Calculated properties

hybrid DFT (HSE06) gives B₂AsP (I4̄2d, no. 122) a p-type Fermi surface complexity factor calculated with the HSE06 hybrid functional of 2.0, a hole mass mh along the lowest-mass direction with the HSE06 hybrid functional of 0.38 mₑ, a mh* in the heaviest direction (HSE06) of 0.39 mₑ, a minimum same-k energy spacing between the topmost valence band and the next near the valence band maximum in HSE06 of 0.01 eV, an assured hole Fermi surface complexity factor (HSE06) of 2.0 and an assured DOS mass md* for holes from HSE06 of 0.61 mₑ.